Calculated properties

HSE06 hybrid DFT predicts that interstitial C near the interface of nitrided SiO2 on 4H-SiC(11-20) (4H-SiC, 7.3 Å in from interface 2, coordinated by 1 C and 2 Si when charged +2 and by 1 C and 3 Si when charged -2) (remark: one site in one model; this method missed its lab check) has an isotropic C-13 hyperfine coupling of the atom with the most spin (charge state 0) of 17.6 MHz.